First-principles data

r2SCAN+rVV10 gives S adatom on a freestanding 2H-MoS₂ monolayer (remark: not checked against measurements) a binding energy of the free neutral atom to the sheet (positive if bound) of 2.03 eV.